{"formula": "TaW3Mo3N7", "sg": "#8", "case": "neutral W vacancy defect (site 2 of 3), 42-site supercell, all Δμ = 0 relative to the elemental phases", "xc": "DFT (PBEsol)", "defect formation energy [eV]": -1.2}
{"formula": "(010) In2Al2AsSb3 surface", "sg": "#1", "case": "11.0 Å thick film", "xc": "DFT (PBEsol)", "CBM depth below vacuum [eV]": 4.2}
{"formula": "Mo2Ga2C", "sg": "#194", "xc": "r2SCAN+SOC", "density of states within about 0.4 eV of the Fermi energy [states/eV per atom]": 0.404}
{"formula": "ordered Hf0.5Ti0.5N", "sg": "#166", "case": "substitutional C impurity at the N site, site fraction 1/14", "xc": "OFR2", "density of states within about 0.4 eV of the Fermi energy [states/eV per atom]": 0.381}
{"formula": "TiTa2Si2Ge4", "sg": "#5", "xc": "v2-sregTM", "density of states within about 0.4 eV of the Fermi energy [states/eV per atom]": 0.288}
{"formula": "MgHfCuZn", "sg": "F-43m", "case": "(110) surface, 6.7 Å film", "xc": "r2SCAN+SOC", "work function [eV]": 4.3}
{"formula": "La2Rh", "sg": "R-3m", "case": "(11-20) surface, 6.4 Å film", "xc": "optPBE-vdW", "density of states within about 0.2 eV of the Fermi energy [states/eV per atom]": 1.142}
{"formula": "(010) MgCd4SeTe4 surface", "sg": "#8", "case": "6.8 Å thick film", "xc": "TM", "remark": "doubtful: it includes the strain energy of another functional's geometry", "E_surf [J/m²]": 0.3}
{"formula": "LuScV3O8", "sg": "#8", "xc": "TM", "net spin moment [μ_B/atom]": 0.4}
{"formula": "Sc4GeCBi", "sg": "P21/m", "case": "Sb substituting for Bi, 1 in 4", "xc": "r2SCAN+SOC", "remark": "doubtful: it includes the strain energy of another functional's geometry", "substitution energy [eV]": -0.7}
{"formula": "BaAlSiF", "sg": "P4/nmm", "case": "(100) surface, 12.6 Å film", "xc": "r2SCAN+D4+SOC", "remark": "doubtful: the gap is so narrow that the bands may be crossed or inverted", "calculated energy band gap [eV]": 0.1}
{"formula": "Sc6Ga2O", "sg": "#225", "xc": "WC", "density of states within about 0.4 eV of the Fermi energy [states/eV per atom]": 0.973}
{"formula": "AsTe2", "sg": "#4", "case": "neutral Te vacancy defect (site 1 of 4), supercell of 36 atoms, under arsenic-rich conditions", "xc": "r2SCAN+D4", "remark": "doubtful: it includes the strain energy of another functional's geometry", "defect formation energy [eV]": 1.1}
{"formula": "Ba2LaTaO6", "sg": "R-3", "case": "Cu substituting for Ta, 1 in 4", "xc": "DD-RSH-CAM", "calculated widest DOS gap near the Fermi level EF [eV]": 2.834, "calculated energy gap between occupied and unoccupied states [eV]": 2.424}
{"formula": "WPd4", "sg": "#87", "xc": "MACE-MPA-0 (machine-learned potential)", "G_VRH [GPa]": 84.97, "VRH-averaged elastic modulus E [GPa]": 225.0, "elastic constant C11 [GPa]": 296.2, "elastic constant C12 [GPa]": 148.8, "elastic constant C13 [GPa]": 187.1, "elastic constant C33 [GPa]": 278.3}
{"formula": "Pt8PdAl2", "sg": "#12", "xc": "WC", "density of states within about 0.4 eV of the Fermi energy [states/eV per atom]": 0.723}
{"formula": "ilmenite-type ZnGeO3", "sg": "R-3", "case": "(10-11) surface, 12.4 Å film", "xc": "r2SCAN+D3(BJ)", "CBM depth below vacuum [eV]": 4.9}
{"formula": "(10-10) Zr6GeSb2 surface", "sg": "#189", "case": "6.5 Å thick film", "xc": "BEEF-vdW", "density of states within about 0.2 eV of the Fermi energy [states/eV per atom]": 1.138}
{"formula": "LiTlCl4", "sg": "C2/m", "xc": "optB86b-vdW", "calculated minimum vertical band gap [eV]": 2.225}
{"formula": "Sr2AgZn", "sg": "#123", "xc": "DFT (PBEsol)", "mean atomic volume [Å³/atom]": 28}
{"formula": "(010) MgHg2SeTe2 surface", "sg": "#8", "case": "6.8 Å thick film", "xc": "DFT (r2SCAN)", "CBM depth below vacuum [eV]": 3.9}
{"formula": "CuTa2O6", "sg": "#2", "xc": "DFT (PBEsol)", "remark": "not the ground state", "mean atomic volume [Å³/atom]": 12}
{"formula": "(11-20) HgGa4Sb4Te surface", "sg": "#160", "case": "8.7 Å thick film", "xc": "HSEsol", "CBM depth below vacuum [eV]": 3.9}
{"formula": "Li4SiGeS6", "sg": "#8", "xc": "N12", "mean atomic volume [Å³/atom]": 19}